Computed values

interstitial H in non-crystalline In-Sn oxide of metal ratio In:Sn = 5:1, electron chemical potential at the CBM, 18 sampled sites that can bind excess electrons
functional: HSE06 hybrid DFT
remark: a learned potential made the glass; not checked against measurements
percentage of sites whose stable charge state is +1: 100 %

α-quartz SiO2(0001) with 9.7 F per nm², etch step (*O)2SiF2 + HF(g) + H2O(g) → (*O)SiF3 + *OH + H2O(g) (HF breaking the Si-O back bond, with H2O as the proton's relay), 1.44 nm² cell
functional: r2SCAN+rVV10
remark: this method missed its lab check on barriers; a barrierless path may exist; a better way to the gas may need less; a state may be no true minimum; the saddle may be that of another motion
effective barrier (largest energy rise from an earlier to a later state along the pathway, including desorption): 0.81 eV

anatase TiO$_{2}$ (I4$_{1}$/amd), vanadium-on-titanium substitution, charge 0, spin 1/2, about Cs symmetry, nucleus: Ti with 6 O at 1.90 to 1.99 Å, 3.77 Å from the atom with the most spin, mean of 2 alike
functional: r2SCAN on HSE06 geometries
remark: not checked against measurements
⁴⁷Ti QCC: 7.23 MHz

rutile SnO$_{2}$, chromium-on-tin substitution, charge +2, spin 1, about C2v symmetry, nucleus: Sn with 6 O at 2.02 to 2.21 Å, 4.08 Å from the atom with the most spin, mean of 2 alike
functional: DD-PBE0 on HSE06 geometries
remark: the isotropic part lacks core polarization
isotropic component of the tin-119 hyperfine tensor: 58.5 MHz
A$_{dip}$(¹¹⁹Sn) (A∥ = A$_{iso}$ + 2A_dip): 2.90 MHz